Simulation summary

When Ba2RuO2Se2(010) in C2/m, #12 (6.0 Å slab) is calculated with HSE06, the largest atomic spin magnetic moment is 1.408 μB.